With r2SCAN, we obtain for the V-Cr-Mn compound V4CrMn5 (P4/mmm, no. 123) a rigidity modulus of 77.9 GPa, a modulus of elasticity of 182 GPa, a Poisson ratio of 0.17, a density ρ of 6.52 g/cc, a hydrostatic bulk modulus of 92.0 GPa and a universal anisotropy index A^U of 0.04.

Calculations on the Ir-Cu-Zn compound IrCuZn2 (P4/mmm, no. 123) with r2SCAN yield a rigidity modulus of 74.4 GPa, a modulus of elasticity of 197 GPa, a Poisson ratio of 0.32, a density ρ of 12.3 g/cc, a hydrostatic bulk modulus of 184 GPa and a universal anisotropy index A^U of 0.99.

Calculations on titanium zinc antimonide (Ti5ZnSb3) (P63/mcm, no. 193) with r2SCAN yield a rigidity modulus of 79.3 GPa, a modulus of elasticity of 196 GPa, a Poisson ratio of 0.24, a density ρ of 6.99 g/cc, a hydrostatic bulk modulus of 125 GPa and a universal anisotropy index A^U of 0.07.

With r²SCAN+U, we obtain for K2NiMo2O8 (Cmce) a rigidity modulus of 19.9 GPa, a modulus of elasticity of 51.7 GPa, a Poisson ratio of 0.30, a density ρ of 3.46 g/cc, a hydrostatic bulk modulus of 41.4 GPa and a universal anisotropy index A^U of 0.84.

With r2SCAN, we obtain for zirconium tungsten antimonide (Zr10WSb5) (I422, no. 97) a rigidity modulus of 57.7 GPa, a modulus of elasticity of 149 GPa, a Poisson ratio of 0.29, a density ρ of 8.02 g/cc, a hydrostatic bulk modulus of 118 GPa and a universal anisotropy index A^U of 0.46.

Calculations on the Mg-Zn-In compound Mg6ZnIn2 (P-62m, no. 189) with r2SCAN yield a rigidity modulus of 17.6 GPa, a modulus of elasticity of 46.9 GPa, a Poisson ratio of 0.34, a density ρ of 3.80 g/cc, a hydrostatic bulk modulus of 46.5 GPa and a universal anisotropy index A^U of 0.36.

Calculations on the Y-Hf-Co compound YHfCo2 (P4/mmm, no. 123) with r2SCAN yield a rigidity modulus of 66.8 GPa, a modulus of elasticity of 167 GPa, a Poisson ratio of 0.25, a density ρ of 9.17 g/cc, a hydrostatic bulk modulus of 111 GPa and a universal anisotropy index A^U of 0.07.

Calculations on the Mg-Ag-Ga compound Mg3Ag4Ga4 (C2/m, no. 12) with r2SCAN yield a rigidity modulus of 25.4 GPa, a modulus of elasticity of 68.5 GPa, a Poisson ratio of 0.35, a density ρ of 6.65 g/cc, a hydrostatic bulk modulus of 72.4 GPa and a universal anisotropy index A^U of 1.6.

With r2SCAN, we obtain for molybdenum gallium carbide (Mo2GaC) (P-6m2, no. 187) a rigidity modulus of 119 GPa, a modulus of elasticity of 303 GPa, a Poisson ratio of 0.27, a density ρ of 8.72 g/cc, a hydrostatic bulk modulus of 224 GPa and a universal anisotropy index A^U of 0.77. In the lab, Mo2GaC (P63/mmc) shows a density of 8.79 g/cm³ (theoretical density from lattice parameters).

Calculations on La4PtAg (F-43m) with r2SCAN yield a rigidity modulus of 13.0 GPa, a modulus of elasticity of 35.7 GPa, a Poisson ratio of 0.37, a density ρ of 7.83 g/cc, a hydrostatic bulk modulus of 46.9 GPa and a universal anisotropy index A^U of 0.14.

With r²SCAN+U, we obtain for KMo5O13 (P21) a rigidity modulus of 54.8 GPa, a modulus of elasticity of 142 GPa, a Poisson ratio of 0.30, a density ρ of 4.79 g/cc, a hydrostatic bulk modulus of 116 GPa and a universal anisotropy index A^U of 0.91.

Calculations on ammonium lithium monofluorophosphate (NH4LiPO3F) (P21/c, no. 14) with r²SCAN+rVV10 yield a rigidity modulus of 19.9 GPa, a modulus of elasticity of 52.3 GPa, a Poisson ratio of 0.31, a density ρ of 2.15 g/cc, a hydrostatic bulk modulus of 45.7 GPa and a universal anisotropy index A^U of 0.37.

Calculations on the Sm-Ni-Ga compound SmNiGa2 (Cmmm, no. 65) with r2SCAN yield a rigidity modulus of 56.8 GPa, a modulus of elasticity of 144 GPa, a Poisson ratio of 0.26, a density ρ of 7.87 g/cc, a hydrostatic bulk modulus of 101 GPa and a universal anisotropy index A^U of 0.21.

Calculations on the Fe-Co compound FeCo8 (I4/mmm, no. 139) with r2SCAN yield a rigidity modulus of 81.2 GPa, a modulus of elasticity of 215 GPa, a Poisson ratio of 0.33, a density ρ of 8.88 g/cc, a hydrostatic bulk modulus of 205 GPa and a universal anisotropy index A^U of 2.5.

With r2SCAN, we obtain for calcium nickel rhodium arsenide (CaNiRhAs2) (P4/nmm, no. 129) a rigidity modulus of 44.5 GPa, a modulus of elasticity of 119 GPa, a Poisson ratio of 0.34, a density ρ of 6.96 g/cc, a hydrostatic bulk modulus of 121 GPa and a universal anisotropy index A^U of 0.24.

With r2SCAN, we obtain for CaMg2Rh2 (P4/mbm) a rigidity modulus of 39.7 GPa, a modulus of elasticity of 103 GPa, a Poisson ratio of 0.30, a density ρ of 5.47 g/cc, a hydrostatic bulk modulus of 84.9 GPa and a universal anisotropy index A^U of 0.07.